Calculations on MeOH adsorbed on fluorinated monoclinic ZrO2(001), with 7.5 bridging F per nm² (0.93 intact molecules per nm²) with HSE06-D3//r²SCAN+rVV10 (remark: not checked against measurements) yield an energy of adsorption, negative when adsorption is favorable of -1.34 eV. With HSE06-D3//r²SCAN+rVV10, we obtain for CO₂ on fluorinated r-SnO₂(110) with terminal and bridging F densities of 4.7 and 4.7 nm⁻² (0.78 intact molecules per nm²) (remark: not checked against measurements; depends on the slab's thickness) an energy of adsorption, negative when adsorption is favorable of -0.29 eV.